Calculated properties

| formula | symmetry | method | mean P-site bond distance (CN = 10) [angstrom] |
|---|---|---|---|
| Li₆YLuP₄ | C2/m, No. 12 | DFT-r2SCAN | 2.718 |